Formula  Space group  System  Method  Remark  Density of states within about 0.2 eV of the Fermi energy [states/eV per atom]
HfTi4N5  I4/m  -  PBEsol  -  0.421
tetragonal PdNiGe(100) slab  P4/nmm, no. 129  d_slab = 9.0 Å  PBE  -  0.333
orthorhombic ScZrGa2Ge2(010) slab  Amm2, no. 38  d_slab = 5.8 Å  r²SCAN  doubtful  0.464
hexagonal HfMoP(10-10) slab  P-62m, no. 189  d_slab = 18.0 Å  PBE  -  0.497
CrSi  P213  (001) surface, 4.5 Å film  PBE  doubtful  0.591
WMo2  Fmmm  (001) surface, 20.0 Å film  LDA  -  0.724
tetragonal WSi2  I4/mmm  (001) surface, 11.7 Å film  WC  -  0.517
cubic LiCdPtSn(110) slab  F-43m, no. 216  d_slab = 9.2 Å  PBEsol  -  0.324
orthorhombic Co2CSe(100) slab  Pmn21, no. 31  d_slab = 7.0 Å  AM05  -  0.606
monoclinic PtPdSi(010) slab  C2/m, no. 12  d_slab = 3.9 Å  PBEsol  -  0.479
TaSiC2  P3m1  (11-20) surface, 9.7 Å film  LDA  -  0.317
nickel monogermanide  -  (001)-oriented film, approx. thickness 12 Å, Al instead of the outermost Ge  PBEsol  -  0.324